First-principles data

When KLiPbSe2 in C2/m is calculated with r²SCAN + SOC, the hole-band spin splitting is 0.00 meV, the k-linear spin-splitting coefficient of the valence band is 0.00 eV Å, the spin splitting of the conduction band is 0.00 meV and the coefficient α of the linear-in-k spin splitting in the conduction band is 0.00 eV Å.
When Cs2Hg2PdCl8 in C2/m is calculated with r²SCAN + SOC, the hole-band spin splitting is 0.00 meV, the k-linear spin-splitting coefficient of the valence band is 0.00 eV Å, the spin splitting of the conduction band is 0.00 meV and the coefficient α of the linear-in-k spin splitting in the conduction band is 0.00 eV Å.
We ran r²SCAN + SOC on 6H-Ba₄Ta₂O₉ in P6₃/m, hexagonal and found that its hole-band spin splitting is 0.00 meV, its k-linear spin-splitting coefficient of the valence band is 0.00 eV Å, its spin splitting of the conduction band is 0.00 meV and its coefficient α of the linear-in-k spin splitting in the conduction band is 0.00 eV Å.
When Cs₂CeSnS₄ in P2/m, monoclinic is calculated with r²SCAN + SOC, the hole-band spin splitting is 0.00 meV, the k-linear spin-splitting coefficient of the valence band is 0.00 eV Å, the spin splitting of the conduction band is 0.00 meV and the coefficient α of the linear-in-k spin splitting in the conduction band is 0.00 eV Å.
When K2AgI3 in Pnma is calculated with r²SCAN + SOC, the hole-band spin splitting is 0.00 meV, the k-linear spin-splitting coefficient of the valence band is 0.00 eV Å, the spin splitting of the conduction band is 0.00 meV and the coefficient α of the linear-in-k spin splitting in the conduction band is 0.00 eV Å.
We ran r²SCAN + SOC on Cs₂ZrCl₈ in C2/m, monoclinic and found that its hole-band spin splitting is 0.00 meV, its k-linear spin-splitting coefficient of the valence band is 0.00 eV Å, its spin splitting of the conduction band is 0.00 meV and its coefficient α of the linear-in-k spin splitting in the conduction band is 0.00 eV Å.
We ran r²SCAN + SOC on LiAuF₄ in C2/c, monoclinic and found that its hole-band spin splitting is 0.00 meV, its k-linear spin-splitting coefficient of the valence band is 0.00 eV Å, its spin splitting of the conduction band is 0.00 meV and its coefficient α of the linear-in-k spin splitting in the conduction band is 0.00 eV Å.
When Cs₃InAs₂ in Ibam, orthorhombic is calculated with r²SCAN + SOC, the hole-band spin splitting is 0.00 meV, the k-linear spin-splitting coefficient of the valence band is 0.00 eV Å, the spin splitting of the conduction band is 0.00 meV and the coefficient α of the linear-in-k spin splitting in the conduction band is 0.00 eV Å.